Calculated properties

1. isolated neutral Hf–Tl atom pair, lowest electronic state found, the interaction energy over the bare nuclei's repulsion: scalar-relativistic r2SCAN (remark: not checked against measurements; lacks spin-orbit coupling, which matters here) screening function of the repulsive pair potential at 1.2 Å 0.00192, screening function of the repulsive pair potential at 1.3 Å 0.00137, screening function of the repulsive pair potential at 1.4 Å 0.000988, screening function of the repulsive pair potential at 1.5 Å 0.000713, screening function of the repulsive pair potential at 1.6 Å 0.000512, screening function of the repulsive pair potential at 1.8 Å 0.000251